Simulation summary

gaseous LuF3⁺ (doublet, cation of: lutetium trifluoride) was studied in ωB97X-D3(BJ), where its zero-point energy equals 0.131 eV.
Within ωB97X-D3(BJ), gaseous SnCl4(py)⁻ (doublet, anion of: tetrachloro(pyridine)tin) is found to have a zero-point energy of 2.572 eV.
Within ωB97X-D3(BJ), gaseous SiH3(CH2SiMe3)⁺ (doublet, cation of: (trimethylsilylmethyl)silane) is found to have a zero-point energy of 4.416 eV.
Within ωB97X-D3(BJ), gaseous WCl5⁻ (triplet, anion of: tungsten pentachloride) is found to have a zero-point energy of 0.165 eV, a lowest harmonic wavenumber of 77 cm-1 and a highest harmonic wavenumber of 393 cm-1.
Within ωB97X-D3(BJ), gaseous SiHFI⁻ (singlet, anion of: fluoroiodosilyl radical) is found to have a zero-point energy of 0.285 eV.
gaseous WEtF5 (name: ethylpentafluorotungsten) was studied in ωB97X-D3(BJ), where its zero-point energy equals 2.110 eV.
Within ωB97X-D3(BJ), gaseous Rh(EtCp)(cod)⁻ (doublet, anion of: (1,5-cyclooctadiene)(ethylcyclopentadienyl)rhodium) (remark: the ion is at best metastable) is found to have a zero-point energy of 8.700 eV.
gaseous Ir(dmae)2 (name: bis(2-dimethylaminoethoxo)iridium) was studied in ωB97X-D3(BJ), where its zero-point energy equals 8.012 eV.
Within ωB97X-D3(BJ), gaseous MoH(CO)2⁻ (triplet, anion of: dicarbonylhydridomolybdenum) (remark: a ground state's spin is unsure) is found to have a zero-point energy of 0.551 eV, a lowest harmonic wavenumber of 119 cm-1 and a highest harmonic wavenumber of 1936 cm-1.
gaseous CClBr⁺ (doublet, cation of: bromochloromethylene) was studied in ωB97X-D3(BJ), where its zero-point energy equals 0.133 eV.
gaseous WCl5(OEt) (name: pentachloro(ethoxo)tungsten) was studied in ωB97X-D3(BJ), where its zero-point energy equals 2.129 eV.
gaseous Sc(NH2)2⁻ (singlet, anion of: diamidoscandium) was studied in ωB97X-D3(BJ), where its zero-point energy equals 1.254 eV, its lowest harmonic wavenumber equals 95 cm-1 and its highest harmonic wavenumber equals 3635 cm-1.
Within ωB97X-D3(BJ), gaseous SH(OEt)⁺ (doublet, cation of: ethoxohydridosulfur) is found to have a zero-point energy of 2.184 eV.
Within ωB97X-D3(BJ), gaseous GaMe2(tBu)⁻ (doublet, anion of: (tert-butyl)dimethylgallium) (remark: the ion is at best metastable) is found to have a zero-point energy of 5.178 eV.
gaseous Ru(Me-amd)2(CO)2 (name: dicarbonylbis(N,N'-dimethylacetamidinato)ruthenium) was studied in ωB97X-D3(BJ), where its zero-point energy equals 7.682 eV.
gaseous PH2(SH)⁻ (doublet, anion of: (sulfanyl)phosphine) was studied in ωB97X-D3(BJ), where its zero-point energy equals 0.638 eV, its lowest harmonic wavenumber equals 114 cm-1 and its highest harmonic wavenumber equals 2745 cm-1.